Computed values

manganous bromide (MnBr2) (C2/m), +1.6% biaxial strain parallel to (001), zero out-of-plane strain by rVV10 (remark: doubtful) → electron effective mass 2.07 mₑ
barium strontium zirconium oxide (BaSrZr2O6) (P4/mmm) by r2SCAN+rVV10 → electron effective mass 0.51 mₑ
gallium orthoniobate (GaNbO4) (Pmc2_1) by PBE → electron effective mass 0.92 mₑ
Sn2Si3C5 (R3m), under biaxial strain of +3% in the (10-10) plane by PBEsol → electron effective mass 0.32 mₑ
manganous oxide (MnO) (R-3m), uniaxial [11-20] strain of +2% by PBEsol → electron effective mass 0.33 mₑ
cadmium metastannate (CdSnO3) (Cm) by LDA (remark: doubtful: the gap is so narrow that the bands may be inverted) → electron effective mass 0.14 mₑ
Cs2Pb2Cl5Br (Cmmm) by PBE → electron effective mass 0.27 mₑ
α-trisilicon tetranitride, uniaxial [0001] strain of -1.5% by GFN1-xTB (tight binding) → electron effective mass 0.84 mₑ; vs experiment: Si3N4 (amorphous): electron mass 0.5 m_e (film, approximate value)
beta-carborundum, +3% biaxial strain parallel to (111), zero out-of-plane strain by GLLB-SC → electron effective mass 0.31 mₑ; vs experiment: unstrained SiC (zincblende, F-43m): electron mass 0.31 m_e
WSnO4 (Pnna), +2.4% biaxial strain in the (010) plane by PBEsol → electron effective mass 5.50 mₑ
Zn4TeSe3 (P-43m), at 2 GPa by PBE → electron effective mass 0.09 mₑ
Sn2SSe3, two-dimensional crystal by r2SCAN+rVV10 (remark: doubtful) → electron effective mass 0.34 mₑ
Be2YN2Cl (P-6m2), -0.8% biaxial strain in the (0001) plane by PBE (remark: doubtful) → electron effective mass 1.06 mₑ
indium aluminum nitride (InAl4N5) (R-3m), under biaxial strain of -2.25% in the (0001) plane by PBEsol → electron effective mass 0.56 mₑ
cubic aluminium trifluoride, under biaxial strain of -2% in the (001) plane by LDA → electron effective mass 0.57 mₑ
Ge3HfTi2O9 (P4mm) by PBE → electron effective mass 0.43 mₑ